{"formula": "Li2Mg(CO3)2·2H2O", "sg": "P2_1/c", "xc": "r²SCAN+rVV10", "calculated density [g cm⁻³]": 2.19, "E_compound − E_competing phases [meV per atom]": 22, "energy of cohesion [eV atom⁻¹]": 4.84}
{"formula": "AlSiAs", "sg": "P3m1", "xc": "r2SCAN", "calculated density [g cm⁻³]": 3.27, "E_compound − E_competing phases [meV per atom]": 35, "energy of cohesion [eV atom⁻¹]": 4.09}
{"formula": "Ru2Sr3O9", "sg": "R-3m", "xc": "r2SCAN", "calculated density [g cm⁻³]": 5.83, "E_compound − E_competing phases [meV per atom]": 7, "energy of cohesion [eV atom⁻¹]": 5.13, "Fermi-level density of states [per eV per atom]": 0.41}
{"formula": "LaAsTe", "sg": "Pnma", "xc": "r²SCAN+rVV10", "calculated density [g cm⁻³]": 6.62, "E_compound − E_competing phases [meV per atom]": -57, "energy of cohesion [eV atom⁻¹]": 4.77}
{"formula": "V5NbC3", "sg": "C2/m", "xc": "r2SCAN", "calculated density [g cm⁻³]": 6.10, "E_compound − E_competing phases [meV per atom]": 106, "energy of cohesion [eV atom⁻¹]": 6.32, "Fermi-level density of states [per eV per atom]": 0.65}
{"formula": "Zr9Pb2N8", "sg": "P-3m1", "xc": "r2SCAN", "calculated density [g cm⁻³]": 8.04, "E_compound − E_competing phases [meV per atom]": 42, "energy of cohesion [eV atom⁻¹]": 6.65, "Fermi-level density of states [per eV per atom]": 0.40}
{"formula": "YCaGe3", "sg": "P2_1/m", "xc": "r2SCAN", "calculated density [g cm⁻³]": 5.08, "energy of cohesion [eV atom⁻¹]": 4.25, "Fermi-level density of states [per eV per atom]": 0.333}
{"formula": "Co2CuBeSi4", "sg": "R-3m", "xc": "r2SCAN", "calculated density [g cm⁻³]": 5.23, "E_compound − E_competing phases [meV per atom]": 149, "energy of cohesion [eV atom⁻¹]": 4.66, "Fermi-level density of states [per eV per atom]": 0.25}